DFT results

We ran PBEsol on BaPtZnIn (R3m) and found that its second-order elastic constant C13 is 35.91 GPa, its second-order elastic constant C33 is 64.46 GPa, its second-order elastic constant C44 is 13.17 GPa, its polarization-averaged intraband plasma energy is 3.986 eV, its unscreened plasma energy in the basal plane is 4.590 eV and its c-axis Drude plasma frequency is 2.353 eV.